{"formula": "tetragonal Hf-Pd-Bi compound Hf3Pd12Bi", "sg": "P4/mmm, #123", "xc": "r2SCAN meta-GGA", "intraband plasma frequency [eV]": 2.33, "v_F,rms [×10⁵ m/s]": 2.90, "ρλ [×10⁻¹⁶ Ω m²]": 30.9, "lowest plasma frequency ω_p [eV]": 1.04, "highest plasma frequency ω_p in any direction [eV]": 2.75, "electrical resistivity times electron mean free path (ρ·λ) for transport along the best axis [×10⁻¹⁶ Ω m²]": 22.2}
{"formula": "Sc2CoCu", "sg": "Fm-3m", "xc": "r2SCAN meta-GGA", "intraband plasma frequency [eV]": 3.33, "v_F,rms [×10⁵ m/s]": 3.65, "ρλ [×10⁻¹⁶ Ω m²]": 17.4}
{"formula": "tetragonal calcium magnesium silicide Ca2MgSi2", "sg": "P4/mbm, #127", "xc": "r2SCAN meta-GGA", "intraband plasma frequency [eV]": 3.21, "v_F,rms [×10⁵ m/s]": 4.36, "ρλ [×10⁻¹⁶ Ω m²]": 23.0, "lowest plasma frequency ω_p [eV]": 2.97, "highest plasma frequency ω_p in any direction [eV]": 3.64, "electrical resistivity times electron mean free path (ρ·λ) for transport along the best axis [×10⁻¹⁶ Ω m²]": 14.9}
{"formula": "hexagonal Zr-Co-Al compound ZrCoAl", "sg": "P-62m, #189", "xc": "r2SCAN meta-GGA", "intraband plasma frequency [eV]": 2.46, "v_F,rms [×10⁵ m/s]": 2.49, "ρλ [×10⁻¹⁶ Ω m²]": 22.1, "lowest plasma frequency ω_p [eV]": 2.06, "highest plasma frequency ω_p in any direction [eV]": 3.10, "electrical resistivity times electron mean free path (ρ·λ) for transport along the best axis [×10⁻¹⁶ Ω m²]": 15.1}
{"formula": "monoclinic strontium platinum indium antimonide SrPt2InSb", "sg": "P21/m, #11", "xc": "r2SCAN meta-GGA", "intraband plasma frequency [eV]": 4.48, "v_F,rms [×10⁵ m/s]": 5.98, "ρλ [×10⁻¹⁶ Ω m²]": 15.5, "lowest plasma frequency ω_p [eV]": 3.94, "highest plasma frequency ω_p in any direction [eV]": 5.13, "electrical resistivity times electron mean free path (ρ·λ) for transport along the best axis [×10⁻¹⁶ Ω m²]": 11.5}
{"formula": "orthorhombic La-Mg-Ni compound LaMg5Ni2", "sg": "Immm, #71", "xc": "r2SCAN meta-GGA", "intraband plasma frequency [eV]": 4.67, "v_F,rms [×10⁵ m/s]": 5.25, "ρλ [×10⁻¹⁶ Ω m²]": 13.0, "lowest plasma frequency ω_p [eV]": 4.19, "highest plasma frequency ω_p in any direction [eV]": 5.03, "electrical resistivity times electron mean free path (ρ·λ) for transport along the best axis [×10⁻¹⁶ Ω m²]": 10.9}
{"formula": "hexagonal titanium indium germanide Ti6In2Ge", "sg": "P-62m, #189", "xc": "r2SCAN meta-GGA", "intraband plasma frequency [eV]": 1.53, "v_F,rms [×10⁵ m/s]": 1.50, "ρλ [×10⁻¹⁶ Ω m²]": 34.3, "lowest plasma frequency ω_p [eV]": 1.38, "highest plasma frequency ω_p in any direction [eV]": 1.79, "electrical resistivity times electron mean free path (ρ·λ) for transport along the best axis [×10⁻¹⁶ Ω m²]": 25.5}
{"formula": "rhombohedral zirconium zinc nitride Zr2ZnN", "sg": "R-3m, #166", "xc": "r2SCAN meta-GGA", "intraband plasma frequency [eV]": 3.93, "v_F,rms [×10⁵ m/s]": 4.70, "ρλ [×10⁻¹⁶ Ω m²]": 15.7, "lowest plasma frequency ω_p [eV]": 3.40, "highest plasma frequency ω_p in any direction [eV]": 4.16, "electrical resistivity times electron mean free path (ρ·λ) for transport along the best axis [×10⁻¹⁶ Ω m²]": 13.9}